First-principles data

Cu substituting for Si at the Σ5 (310)[001] symmetric tilt grain boundary in diamond-cubic Si, defect charge 0, 1 atom per 0.94 nm² of GB plane by HSE (remark: not checked against measurements) → segregation energy from a substitutional site in bulk Si (negative if bound) (most stable site) -0.81 eV